Computed values

## clean (111) facet of Pt, reaction Hacac → C5H7O2* + H* (by C-H scission, with further changes of bonds; Hacac = acetylacetone (enol)), 1.07 nm² cell
r2SCAN+rVV10 results
remark: its electronic state is in doubt
partial charge of the reacting Pt atom at the transition state from Bader analysis: 0.02 e
partial charge of the reacting C atom at the transition state from Bader analysis: -0.13 e
partial charge of the reacting H atom at the transition state from Bader analysis: 0.10 e